First-principles data

MACE-MPA-0 (machine-learned potential) gives monoclinic Au2ZnSiS2Se2 (C2) a ΔEf of -0.3 eV per atom.
GGA-PBEsol predicts that tetragonal Rb2NaLiTe2 (P-4m2) has a ΔEf of -1.0 eV per atom.